With vdW-DF, we obtain for tetragonal CuO (copper monoxide) [P42/mmc, no. 131] (on the lattice of AgO) a lowest optical phonon at the zone centre (negative if imaginary) of 107.6 cm⁻¹.
Calculations on orthorhombic RhPt5 [Cmmm, no. 65] (-3% biaxial strain in the (010) plane) with hybrid DFT (HSE06) yield a lowest optical phonon at the zone centre (negative if imaginary) of 88.82 cm⁻¹.
Calculations on orthorhombic Sc2HfC2 [Immm, no. 71] with DFT (r2SCAN) yield a lowest optical phonon at the zone centre (negative if imaginary) of 124.2 cm⁻¹.
With DFT (r2SCAN), we obtain for hexagonal TaSnSe2 [P-6m2, no. 187] a lowest optical phonon at the zone centre (negative if imaginary) of 32.03 cm⁻¹.